{"formula": "amorphous In2O3", "case": "O atom (bonded to 3 In; 3.40 Å from the defect) at an O vacancy holding one H (charge -1; as H on metal; the missing O was bonded to 3 In; nearest metals In at 1.4 Å, In at 1.9 Å, In at 2.3 Å, In at 3.1 Å and In at 3.8 Å)", "xc": "HSE06 on r2SCAN geometries", "remark": "such values missed their lab check; a learned potential made the glass; metals trap two of the electrons, and in HSE06 such forms are almost never as stable as charge +1", "¹⁷O quadrupole coupling C_Q (eQV_zz/h) [MHz]": 5.82}
{"formula": "bare Pt(111)", "case": "HfCl4 adsorbed on a full inhibitor layer of aniline (bound by aniline → aniline*; 1.8 per nm²), less one molecule per cell,, 1.67 nm² cell", "xc": "r2SCAN+rVV10", "remark": "not checked against measurements", "adsorption energy of the intact molecule, negative when bound [eV]": -2.69}
{"formula": "reaction Hacac* → acac* + H* on Si-terminated CoSi2(111)", "case": "Hacac: acetylacetone (enol), acac: acetylacetonate", "xc": "optB88-vdW//rev-vdW-DF2", "remark": "the same calculation in rev-vdW-DF2 missed its lab check", "activation energy (Ea) relative to the adsorbed reactant state [eV]": 0.48, "Ea,app (from the gas-phase reactant) [eV]": -0.38}
{"formula": "InGaZnO4", "sg": "P2/m", "case": "vacancy of In next to a vacancy of O, Ga and Zn ordered in rows, charge 0, spin 1/2, on the In site with 6 O at a mean 2.19 Å and the O site with 3 In and 1 Zn at a mean 2.12 Å, about Cs symmetry, nucleus: In with 6 O at 2.09 to 2.26 Å, 2.22 Å from the atom with the most spin, mean of 2 alike", "xc": "HSE06", "remark": "the isotropic part lacks core polarization", "principal ¹¹⁵In hyperfine coupling constant of smallest magnitude [MHz]": -76.9, "indium-115 hyperfine tensor eigenvalue with the second-largest absolute value [MHz]": -77.9, "A(¹¹⁵In) principal value (largest in magnitude) [MHz]": -83.9}
{"formula": "Ge–Cl bond-breaking reaction of Ge(OH)3-Cl with water in the aqueous phase", "case": "in neat water with 3 additional explicit waters, associative route", "xc": "ωB97M-V/C-PCM//B3LYP-D4", "remark": "this method missed its lab check; in ωB97M-V/SMD it lies below a neighboring minimum, so is no barrier from that side", "free energy of the hydrogen-transfer transition state TS2 with respect to the isolated reactants at 25 °C [kJ/mol]": 11.6}
{"formula": "nitrogen at the Σ17 (530) symmetric grain boundary with tilt axis [001] in body-centred cubic molybdenum", "case": "at interstitial sites, 3.46 atoms nm⁻² of solute", "xc": "LAK + Landauer transport", "remark": "the same calculation in r2SCAN missed its lab check on pure metals' clean boundaries; may not be converged", "ΔRA relative to the clean boundary [fΩ m²]": 0.101, "resistance–area product (RA) [fΩ m²]": 1.04, "electron reflection coefficient R (mean) [%]": 54.5, "Landauer conductance per unit cross-sectional area [×10¹⁵ S/m²]": 0.5258}
{"formula": "PdZrSb", "sg": "Pnma, orthorhombic", "case": "r²SCAN geometry, b < a < c setting", "xc": "PBEsol + Boltzmann transport with a constant relaxation time", "remark": "the same calculation in r2SCAN missed its lab check on Hall coefficients for a constant mean free path", "weak-field ordinary Hall coefficient at 295 K with the magnetic field along the a axis [×10⁻¹⁰ m³/C]": 11.5, "normal Hall coefficient at 295 K (low field along b, negative for n-type conduction) [×10⁻¹⁰ m³/C]": 1.63, "weak-field ordinary Hall constant at 295 K for a c-axis field (positive if hole-like) [×10⁻¹⁰ m³/C]": 6.20, "ordinary Hall effect (OHE) coefficient averaged over orientations at 295 K (weak field, negative for electrons) [×10⁻¹⁰ m³/C]": 6.44}
{"formula": "process H2O2 + GeH2(GeH3)2 → H2O + GeH(OH)(GeH3)2 in the aqueous phase", "case": "1 mol dm⁻³ in pure water, undissociated forms, no explicit solvent", "xc": "DLPNO-CCSD(T)/CBS//B3LYP-D4 plus ωB97M-V/SMD solvation", "remark": "checked against only a few measurements", "ΔG_rxn at 25 °C [kJ/mol]": -360.8}
{"formula": "the aqueous equilibrium [BF(OH)2(H2O)] + HF ⇌ [BF2(OH)(H2O)] + H2O", "xc": "PBE0-D3(BJ)/SMD//B3LYP-D4 with 12 explicit outer waters", "remark": "not checked against measurements, and ωB97M-V/SMD's mean absolute error on binding constants is 1.8 log units", "log_10 K (25 °C)": 3.2}
{"formula": "rhombohedral LaAlO3", "sg": "R-3c", "case": "C on Al's site, with the pure elements as reservoirs", "xc": "HSE06", "remark": "not checked against measurements", "defect formation enthalpy with the Fermi energy at midgap [eV]": 8.06, "most stable charge state with the Fermi level at midgap [e]": 1, "formation energy at the VBM for charge state +1 [eV]": 5.35, "formation energy at the VBM for charge state 0 [eV]": 9.58, "formation energy at the VBM for charge state -1 [eV]": 13.92}
{"formula": "h-BN", "sg": "P63/mmc", "case": "interstitial Pt", "xc": "G0W0 from r2SCAN + r2SCAN+rVV10 relaxation energies", "remark": "a lower state may be missing; spin-orbit coupling matters here, and is left out; less sure for a partly filled d or f shell; the host's gap may be too narrow; not converged with the cell's size; not checked against measurements", "(+/0) thermodynamic transition level above the valence band edge [eV]": 1.52, "(0/2−) thermodynamic transition level above the valence band edge [eV]": 4.84}
{"formula": "gaseous GeCl(NMe2)2", "case": "name: chlorobis(dimethylamido)germanium", "xc": "ωB97M-V//ωB97X-D3(BJ)", "remark": "spin-contaminated", "N 2p character of the orbital vacated on vertical ionization [%]": 48, "Ge 4p character of the orbital vacated on vertical ionization [%]": 18, "Ge 4s character of the orbital vacated on vertical ionization [%]": 12, "H 1s character of the orbital vacated on vertical ionization [%]": 10, "Cl 3p character of the orbital vacated on vertical ionization [%]": 6, "RMS radius of the vertically ionized orbital [Å]": 2.0}
{"formula": "the gas-phase dissociative ionization e⁻ + SnCl3(OPh) → SnCl3 + OPh⁺ + 2 e⁻", "xc": "r2SCAN-D4//ωB97X-D3(BJ)", "remark": "not checked against measurements", "thermochemical threshold Eth(0 K) [eV]": 10.86}
{"formula": "diamond-cubic germanium", "sg": "Fd-3m, cubic", "case": "boron-oxygen pair (B_Ge–O_i), at the measured lattice, charge -1, atom: O with 1 B at 1.37 Å and 1 Ge at 1.79 Å, part of the defect", "xc": "r²SCAN", "ground-state q_Bader(O) [e]": -1.47}
{"formula": "TiO2:Ge (rutile, 1 Ge_Ti in 8 f.u.)", "case": "pseudomorphic (110) layer, equibiaxial strain -2%, crystal symmetry C2/m", "xc": "r2SCAN+rVV10", "remark": "not checked against measurements; for one orientation of the dopants", "mean bond distance around Ti [Å]": 1.923, "smallest nearest-neighbor distance around Ti [Å]": 1.845, "effective co-ordination number of titanium": 5.7, "maximum displacement d_max of Ti from its ideal site [Å]": 0.19, "mean bond distance around Ge [Å]": 1.884, "smallest nearest-neighbor distance around Ge [Å]": 1.880}
{"formula": "an O vacancy near the interface of SiO2 on Si(001) (model 2)", "case": "1.4 Å into the Si from interface 1, total charge 0, reaction: Si-Si + NH3 → Si-NH2 + H-Si", "xc": "r2SCAN + harmonic transition-state theory", "remark": "one path at one site in one model; the bonds that change differ from those named; may include a change elsewhere in the stack; only H's modes are counted, with one too many at the saddle; no tunnelling; not checked against measurements", "factor by which the forward reaction is faster with hydrogen than with deuterium at 125 °C": 4.0, "factor by which the forward reaction is faster with hydrogen than with deuterium at 400 °C": 2.0, "kr,H/kr,D at 125 °C": 1.5, "kr,H/kr,D at 400 °C": 1.2}
{"formula": "gas-phase dissociative electron attachment e⁻ + Ti(SMe)4 → Ti(SMe)3 + SMe⁻", "xc": "PBE0-D3(BJ)//ωB97X-D3(BJ)", "remark": "not checked against measurements", "thermochemical threshold Eth(0 K) [eV]": 1.24}
{"formula": "gas-phase dissociative ionization e⁻ + allyl → C2H3 + CH2⁺ + 2 e⁻", "case": "parent molecule: allyl radical", "xc": "B2GP-PLYP-D3(BJ)//ωB97X-D3(BJ)", "remark": "not checked against measurements", "thermochemical threshold Eth(0 K) [eV]": 15.52}
{"formula": "α-quartz silicon(IV) oxide", "case": "copper interstitial, charge 0, spin 1/2, about C2 symmetry, nucleus: O with 2 Si at 1.63 to 1.64 Å and 1 Cu at 2.15 Å, 2.15 Å from the atom with the most spin, mean of 2 alike", "xc": "HSE06", "remark": "this charge is never the stable one", "isotropic part of the ¹⁷O hyperfine tensor [MHz]": -22.2, "¹⁷O axial hyperfine parameter b with A∥ = a + 2b [MHz]": -1.78, "nuclear quadrupole coupling constant of ¹⁷O [MHz]": -5.12, "quadrupole asymmetry parameter": 0.64, "atomic spin population (Voronoi partitioning) [electrons]": 0.016, "s-projected spin magnetization within the atom's PAW sphere [electrons]": 0.002}
{"formula": "monoclinic gallium sesquioxide", "case": "substitutional silver on the gallium site, Ga site in a shell of 6 O, mean radius 2.00 Å, charge states +1 and 0 with net moments of 1 μB and 2 μB respectively", "xc": "DD-r2SCAN + one-dimensional multiphonon theory with HSE06 coupling", "remark": "the host also self-traps holes; from an extrapolated curve; such values missed their lab check badly, and real capture can be far faster", "direct non-radiative multiphonon capture cross-section for holes at 300 K, defect initially in charge state 0 [cm²]": 9.2e-16}
{"formula": "the reaction star-C4* → CCC* + C* on Co/Si-terminated CoSi(100)", "case": "star-C4: three bare carbon atoms around a fourth", "xc": "harmonic transition-state theory on rev-vdW-DF2", "remark": "this method missed its lab check on barriers", "log10 of the forward rate constant in s⁻¹ at 200 °C": -1.9, "log10 of the forward rate constant in s⁻¹ at 300 °C": 0.8, "log10 of the forward rate constant in s⁻¹ at 400 °C": 2.7}
{"formula": "reaction RhH3(g) → RhH2(g) + H(g)", "xc": "B2GP-PLYP-D3(BJ)//ωB97X-D3(BJ)", "remark": "not checked against measurements", "BDE at 0 K [eV]": 2.87}
{"formula": "an isolated pair of neutral Pd and Re atoms", "case": "lowest electronic state found", "xc": "scalar-relativistic r2SCAN", "excitation energy from the lowest to the next electron configuration found at 0.4 Å [eV]": 0.29, "excitation energy from the lowest to the next electron configuration found at 0.45 Å [eV]": 0.66, "excitation energy from the lowest to the next electron configuration found at 0.5 Å [eV]": 0.61, "excitation energy from the lowest to the next electron configuration found at 0.6 Å [eV]": 0.39, "excitation energy from the lowest to the next electron configuration found at 0.7 Å [eV]": 0.13, "excitation energy from the lowest to the next electron configuration found at 0.8 Å [eV]": 0.16}
{"formula": "NaTaO3 with the perovskite structure", "case": "(001) film at +3% biaxial strain, space group Cc, pseudocubic axes a ≤ b", "xc": "PBEsol on r2SCAN+rVV10 geometries", "remark": "not checked against measurements", "mean Born effective charge Z*aa of O [e]": -2.91, "mean Born effective charge Z*bb of O [e]": -2.91, "site-averaged BEC of O along c [e]": -3.06}